## In3Te4 (indium telluride) (space group R-3m), (0001) plane strained biaxially by +2.4%, remaining dimensions unchanged
r2SCAN+rVV10 results
D(E) averaged from about 0.2 eV below to about 0.2 eV above EF: 0.205 states/eV per atom

## AuAlNI (space group R3m)
rev-vdW-DF2 results
volume per atom: 20.5 A^3/atom

## ordered In0.5Ga0.5P0.5As0.5 (space group P3m1), +1.2% biaxial strain parallel to (0001)
PBEsol results
lattice parameter along the a axis: 4.105 Å
c: 6.705 Å
D_calc: 4.929 g cm⁻³
average distance from each atom to its closest neighbor: 2.482 Å
min. As–1NN distance: 2.454 Å
longest As–neighbour distance in the first coordination sphere: 2.576 Å

## Sn2SSe, sheet
r2SCAN results
remark: doubtful: it relaxed to a cell whose proportions differ from the given one's by over 8%
lowest zone-center optical phonon frequency (negative if imaginary): 60.94 cm⁻¹

## ordered Sn0.25Si0.75 (space group R3)
PBEsol results
D_calc: 3.652 g cm⁻³
average distance from each atom to its closest neighbor: 2.415 Å
lattice parameter along the a axis: 6.946 Å
c: 19.88 Å
average of the 4 shortest interatomic distances from the Sn site: 2.594 Å

## Ru3Pt2 (space group P-3m1), on the lattice of Ru3Ni2
LDA results
D(E) averaged from about 0.2 eV below to about 0.2 eV above EF: 1.116 states/eV per atom

## Mg-Ag-In compound Mg3Ag4In (space group R-3m), +1% biaxial strain parallel to (0001)
r2SCAN results
lattice parameter along the a axis: 4.740 Å
c: 22.95 Å
D_calc: 6.905 g cm⁻³
average distance from each atom to its closest neighbor: 2.832 Å
min. In–1NN distance: 2.911 Å
longest In–neighbour distance in the first coordination sphere: 2.912 Å

## SnCuO2 (tin copper oxide), sheet, uniaxially strained by -1.6% along a shortest lattice vector
PET-OMat-S (machine-learned potential) results
strain energy Es: 1.364 meV per atom
2D uniaxial stress σ (positive in tension): -0.765 N/m

## Nd2CuS4 (neodymium copper sulfide) (space group I4/mmm)
r2SCAN results
maximum site-projected spin moment: 2.749 μB

## Pr2CN2O2 (space group P-3m1), +0.75% uniaxial deformation along [11-20]
SevenNet-0 (machine-learned potential) results
volume per atom: 16.4 A^3/atom

## Ta6Mn16Si7 (tantalum manganese silicide) (space group R-3m)
PBE results
theoretical k-mesh bandgap (can be wider than the actual bandgap, values under 0.1 eV given as 0): 0.00 eV

## BiSbSTe2, sheet, biaxially strained in plane by +1.5%
PBE results
remark: doubtful
conduction band minimum below the vacuum level: 4.53 eV